DFT results

CuHgF₅ (C2/m) by r²SCAN (remark: with most of the surface rearranged) -> elongation of the equilibrium shape 1.27, flatness of the equilibrium shape 1.27, share of the equilibrium shape on its main form of face 26 %, mean surface energy of the equilibrium shape 0.513 J/m², formation energy of a 5 nm particle -1.572 eV per atom, sphericity of the equilibrium shape 0.91
CdCrO₄ (cadmium chromate) (I4₁/a), (112) surface, no spin by r²SCAN -> surface energy 0.43 J/m2